wurtzite ZnS with Mg on 16.7% of the cation sites, stress-free, one quasi-random Zn40Mg8S48 cell by PBEsol (remark: not checked against measurements) → thickness-mode electromechanical coupling coefficient kt² 0.7 %